clean TiN(100) surface, reaction 2 C8H17S* → C16H34S* + S* at a full inhibitor layer of 1-octanethiol (bound by OctSH → C8H17S* + ½ H2; 5.6 per nm²), in-plane cell area 1.78 nm²
functional: transition-state theory on optB88-vdW//r2SCAN+rVV10
remark: r2SCAN+rVV10 missed its lab check on layers' densities and losses; a higher saddle may lie on the way; other bonds change too; the products may lie far above their lowest places; with estimated vibrations
log10 of the backward rate constant (s⁻¹) at 250 °C: 3.6

W(110) (clean surface), reaction Hf(MeCp)2Me(OMe) → Hf(MeCp)2(OMe)* + Me* (Hf(MeCp)2Me(OMe) = methoxo(methyl)bis(methylcyclopentadienyl)hafnium) at a full inhibitor layer of aniline (bound by aniline → C6H6N* + ½ H2; 2.7 per nm²), less one molecule per cell,, 10 Pa gas pressure, 1.48 nm² cell
functional: transition-state theory on optB88-vdW//r2SCAN+rVV10
remark: not checked against measurements; a lower path may exist; a product has no bond to the surface, and might desorb; an unconfirmed saddle; with estimated vibrations
log10 of the backward rate constant (s⁻¹) at 250 °C: 6.5